First-principles data

Task: estimate the ωB97X-D3(BJ) result for the transition state for gas-phase ligand exchange between Si(CH3)(OCH3)3 and Al(CH3)3 to give Si(CH3)2(OCH3)2 and Al(CH3O)(CH3)2 (singlet PES).
Answer: modulus of the imaginary frequency ω‡ 116 cm⁻¹, length of the extra silicon-aluminum bond connecting the two reaction partners 2.81 Å, Mayer bond order (MBO) of the additional Si–Al bond linking the reactants 0.13 and Hirshfeld charge of the first reactant fragment -0.02 e

Task: estimate the ωB97X-D3(BJ) result for the gas-phase transition structure for abstraction by O from RhH(CO)4, forming Rh(CO)4 and OH (on the S = 1 surface).
Answer: modulus of the imaginary frequency ω‡ 54 cm⁻¹, Hirshfeld charge of the first reactant fragment 0.02 e and sum of atomic spin populations over the first reactant 0.11

Q: What does B3LYP-D4/C-PCM give for the third transition state in the aqueous cleavage of the Si-O bond of SiF3-OB(OH)2 (a cluster model of borosilicate glass) by acid hydrolysis with H3O⁺ (3 further explicit waters, etchant at 1 mol/L, associative path; at this point: H transfer)?
A: The modulus of the imaginary frequency ωi is 577 cm⁻¹.

Task: estimate the ωB97X-D3(BJ) result for the proton-transfer transition state of the gas-phase ligand exchange HfI4 + CH3CH(CH3)OH → Hf(CH3CH(CH3)O)I3 + HI (singlet PES).
Answer: modulus of the imaginary frequency ω‡ 543 cm⁻¹ and Hirshfeld charge of the first reactant fragment -0.02 e

Q: What does ωB97X-D3(BJ) give for the transition state of the gas-phase protolysis Ni(CH2CHCH2)Cp + (CH3)2NNH2 → Ni(CH3N(CH3)NH)Cp + CH3CHCH2 (singlet PES)?
A: The modulus of the imaginary frequency ω‡ is 1484 cm⁻¹ and the Hirshfeld charge of the first reactant fragment is -0.02 e.

Task: estimate the ωB97X-D3(BJ) result for the transition state of the gas-phase abstraction SiH(N(CH3)2)3 + NH2 → Si(N(CH3)2)3 + NH3 (doublet reaction channel).
Answer: modulus of the imaginary frequency ω‡ 964 cm⁻¹, Hirshfeld charge of the first reactant fragment 0.11 e and sum of atomic spin populations over the first reactant 0.38

Task: estimate the B3LYP-D4/C-PCM result for the second transition state in the aqueous cleavage of the Si-N bond of SiF-NH at a corner of the cage Si4(NH)6, whose other corners bear H (a cluster model of silicon nitride) by F⁻ (3 further explicit waters, etchant at 1 mol/L, associative path; at this point: H transfer).
Answer: modulus of the imaginary frequency ωi 1048 cm⁻¹

Task: estimate the ωB97X-D3(BJ) result for the transition state of the gas-phase oxidative addition Pt(acac)2 + CH3OH → PtH(CH3O)(acac)2 (singlet path; acac: acetylacetonate).
Answer: modulus of the imaginary frequency ω‡ 1291 cm⁻¹ and Hirshfeld charge of the first reactant fragment 0.08 e

Q: What does ωB97X-D3(BJ) give for the transition state of the gas-phase reaction MoCp2 + C6H5OH → MoH(OC6H5)Cp2 (triplet path; second reactant: a molecular model of a phenolic hydroxyl; surface modeled: an oxidised carbon mask, or a resist)?
A: The modulus of the imaginary frequency ω‡ is 782 cm⁻¹, the Hirshfeld charge of the first reactant fragment is 0.48 e and the sum of atomic spin populations over the first reactant is 1.83.